When ordered W0.5Mo0.5S1.5Se0.5 in P3m1 (+2.4% biaxial strain in the (0001) plane, other dimensions held) is calculated with LAK, the electron effective mass is 0.40 mₑ.
When ZrSi5N8 in Pm is calculated with PET-OMAD-S (machine-learned potential), the mean atomic volume is 11 Å³ per atom.
We ran RPBE on indium(III) phosphide (InP) (+3% biaxial strain in the (001) plane) (remark: doubtful: the gap is so narrow that the bands may be crossed or inverted) and found that its theoretical bandgap is 0.1 eV. When unstrained InP (sphalerite, F-43m) is measured, the band gap is 1.3 eV.
We ran PBEsol on Ca2PH in P3m1 (remark: doubtful) and found that its hole effective mass mh* harmonically averaged over directions is 1.726 mₑ.
When 1T-PtS2 in P-3m1 is calculated with vdW-DF-C09 (remark: doubtful: it relaxed to a cell whose proportions differ from the given one's by over 8%), the incompressibility is 66 GPa.
We ran PBE on MnP-type cobalt arsenide (+3% biaxial strain in the (001) plane, other dimensions held) and found that its magnetic moment is 0.1 μ_B/atom.
We ran HSE06@PBE on silver(I) nitrate (AgNO3) in R-3c (on the lattice of NaNO3) and found that its theoretical bandgap is 3.2 eV.
We ran LDA (VWN) on mercury(I) fluoride (HgF) in I4/mmm and found that its theoretical direct band gap is 2.338 eV.
We ran PBE+D3(BJ) on HfSSe in P3m1 and found that its incompressibility is 37 GPa.
We ran HSE06@PBE on orthorhombic SiS2 in Ibam (+1.6% biaxial strain in the (001) plane) and found that its theoretical direct band gap is 4.162 eV.
We ran PET-OMat-S (machine-learned potential) on TaTi4C5 in R-3m and found that its mean atomic volume is 10 Å³ per atom.
We ran r²SCAN+D3(BJ) on Al4NbMo in P2 (at 10 GPa) and found that its near-Fermi-level density of states (DOS, window half-width ≈ 0.4 eV) is 0.653 states/eV per atom.
When Pb2NCl in R-3m (at 3 GPa) is calculated with PBE, the near-Fermi-level density of states (DOS, window half-width ≈ 0.2 eV) is 0.122 states/eV per atom.
When ordered Ge0.5SiSn0.5C in Imm2 (+0.5% uniaxial strain along [010]) is calculated with r2SCAN, the near-Fermi-level density of states (DOS, window half-width ≈ 0.2 eV) is 0.236 states/eV per atom.
When Ti2ZrBa3O9 in Pmm2 (-2% uniaxial strain along [001]) is calculated with r2SCAN, the a is 4.093 angstrom, the unit-cell parameter b is 12.16 angstrom, the lattice constant c is 4.076 angstrom, the crystal density is 6.082 g/cm3, the average distance from each atom to its closest neighbor is 2.126 angstrom and the smallest first-neighbour distance of oxygen is 1.846 angstrom.
When WN in P63mc is calculated with LDA (VWN), the near-Fermi-level density of states (DOS, window half-width ≈ 0.2 eV) is 0.683 states/eV per atom and the mean carrier speed at the Fermi energy is 3.925 10⁵ m/s.